Simulation summary

DFT (LDA) gives RbMg4P2As (space group P4/mmm) a volume of 23.6 Å³ per atom. PBEsol+SOC predicts that ReO3-type tungstia (under biaxial strain of +3.6% in the (111) plane) has a calculated smallest direct gap of 1.126 eV. Experimentally, unstrained WO3 (P21/c) has a smallest direct gap of 3.5 eV (direct optical gap, photoelectrochemical). DFT-r2SCAN gives Al2GaN3 (space group I4/mmm) (under biaxial strain of +0.8% in the (001) plane) an energy relative to the unstrained cell of 1.442 meV/atom and a mean in-plane stress, positive in tension of 3.487 GPa. HISS predicts that GaAl3P3Sb (space group Cm) (-3% uniaxial strain along [010]) has a calculated smallest direct gap of 1.135 eV, an energy relative to the unstrained cell of 8.667 meV/atom and a uniaxial stress, positive in tension of -4.218 GPa.